{"compound": "VCs₃Se₄", "space_group": "#62", "method": "r²SCAN+rVV10", "formation enthalpy [eV per atom]": -1.33}
{"compound": "AlInRaTe₄", "space_group": "#82", "method": "HSE06+D3", "formation enthalpy [eV per atom]": -0.88}